Se8SnTaTi2 (#10), at p = 1 GPa | r2SCAN+D3(BJ) | longest Ta–neighbour distance in the first coordination sphere: 2.592 angstrom | change in cell volume: -2.814 %
CdI2-type Se2Sn, +2.25% strain along [11-20], no Poisson relaxation | PBE+D3(BJ) (remark: without LO-TO splitting) | top zone-centre optical mode: 235 cm^-1